DFT results

WC-type NbN, under biaxial strain of +1.5% in the (11-20) plane, other dimensions fixed / PBE / mean distance to the nearest neighbour: 2.254 Å / shortest distance from N to its first shell of neighbours: 2.254 Å / longest distance from N to its first shell of neighbours: 2.267 Å
Li2TaNbO6 (C2), +1.5% uniaxial strain along [010], other dimensions held / PBE / mean distance to the nearest neighbour: 1.981 Å / shortest distance from Li to its first shell of neighbours: 2.037 Å / longest distance from Li to its first shell of neighbours: 2.098 Å
Ta3S4 (C2/m), +2% uniaxial strain along [100], other dimensions held / PBE / mean distance to the nearest neighbour: 2.492 Å / shortest distance from Ta to its first shell of neighbours: 2.464 Å / longest distance from Ta to its first shell of neighbours: 2.844 Å
In2TeSe, sheet, +1% uniaxial strain in its plane, at right angles to a shortest lattice vector / PBEsol / mean distance to the nearest neighbour: 2.734 Å / height between the outermost atoms: 5.418 Å / shortest distance from Te to its first shell of neighbours: 2.807 Å / longest distance from Te to its first shell of neighbours: 2.810 Å / transverse strain in the plane: -0.256 %
ordered Cd0.5Zn0.5WO4 (P2), shear strain of +4.5% between the [001] and [010] directions / PBEsol / mean distance to the nearest neighbour: 1.892 Å / shortest distance from O to its first shell of neighbours: 1.798 Å / longest distance from O to its first shell of neighbours: 2.425 Å
Mg2WB6 (P6/mmm), +2% biaxial strain in the (0001) plane, other dimensions held / PBEsol / mean distance to the nearest neighbour: 1.999 Å / shortest distance from Mg to its first shell of neighbours: 2.462 Å / longest distance from Mg to its first shell of neighbours: 2.581 Å
BaPbSn2O6 (Pm), on the lattice of BaPbTi2O6 / PBEsol / mean distance to the nearest neighbour: 2.115 Å / mean distance from the Sn site to its 6 nearest neighbours: 1.991 Å
Sb2Se3, sheet, ε_biax = -1% in plane / PBE / mean distance to the nearest neighbour: 2.701 Å / height between the outermost atoms: 5.984 Å / shortest distance from Sb to its first shell of neighbours: 2.617 Å / longest distance from Sb to its first shell of neighbours: 3.069 Å